Calculated properties

RbBa₂Ta₃O₁₀ in No. 123 was studied in r²SCAN+rVV10, where its magnetic moment per atom equals 0.00 μ_B/atom.
neodymium tungstate in No. 60 was studied in DFT (r2SCAN) (remark: 4f moments left out), where its magnetic moment per atom equals 0.00 μ_B/atom.
Bi4Te2S in R-3m was studied in r²SCAN+D4, where its magnetic moment per atom equals 0.00 μ_B/atom.
Within DFT (r2SCAN), U₂RhSi₃ in No. 191 is found to have a magnetic moment per atom of 0.00 μ_B/atom.
LuCu₆O₈ in No. 225 was studied in r²SCAN+U+rVV10 (remark: the magnetic order is undecided), where its magnetic moment per atom equals 0.07 μ_B/atom.
SrI2-type calcium chloride was studied in DFT (r2SCAN), where its magnetic moment per atom equals 0.00 μ_B/atom.
Within rev-vdW-DF2, DyBiSe3 in R3m (remark: 4f moments left out) is found to have a magnetic moment per atom of 0.00 μ_B/atom.
Within r²SCAN+rVV10, stannous sulfate in No. 2 is found to have a magnetic moment per atom of 0.00 μ_B/atom.
Mg₆Zn₇ in No. 166 was studied in DFT (r2SCAN), where its magnetic moment per atom equals 0.00 μ_B/atom.
VMn2Al5 in I4/mmm was studied in DFT (r2SCAN), where its magnetic moment per atom equals 0.58 μ_B/atom.
UC₅O₆N₂H₂ in No. 15 was studied in r²SCAN+rVV10, where its magnetic moment per atom equals 0.00 μ_B/atom.
Within DFT (r2SCAN), calcium ferrite in No. 62 is found to have a magnetic moment per atom of 0.00 μ_B/atom.
Within DFT (r2SCAN), GdSn2 in Cmcm is found to have a magnetic moment per atom of 0.00 μ_B/atom.
Within DFT (r2SCAN), Sr₈CaAg₆ in No. 148 is found to have a magnetic moment per atom of 0.00 μ_B/atom.
Within r²SCAN+rVV10, Ca₂DyRuO₆ in No. 12 (remark: 4f moments left out) is found to have a magnetic moment per atom of 0.00 μ_B/atom.
Within r²SCAN+rVV10, KSn₂Se₄ in No. 8 is found to have a magnetic moment per atom of 0.00 μ_B/atom.
Within r²SCAN+rVV10, Mg₂ZnS₃ in No. 9 is found to have a magnetic moment per atom of 0.00 μ_B/atom.
LaTiSbO6 in P312 was studied in DFT (r2SCAN), where its magnetic moment per atom equals 0.00 μ_B/atom.
Tm2Sn2O7 in Fd-3m was studied in hybrid DFT (HSE06) (remark: 4f moments left out), where its magnetic moment per atom equals 0.00 μ_B/atom.
GdRh₂Zn in No. 123 was studied in DFT (r2SCAN) (remark: the magnetic order is undecided), where its magnetic moment per atom equals 0.00 μ_B/atom.
MnPt₇N₁₆ in No. 148 was studied in DFT (r2SCAN), where its magnetic moment per atom equals 0.00 μ_B/atom.
lanthanum oxytelluride in No. 139 was studied in r²SCAN+D4, where its magnetic moment per atom equals 0.00 μ_B/atom.
Within r²SCAN+U, MgFe2O(AsO4)2 in Pnma is found to have a magnetic moment per atom of 0.00 μ_B/atom.
InGe in No. 216 was studied in r²SCAN+rVV10, where its magnetic moment per atom equals 0.00 μ_B/atom.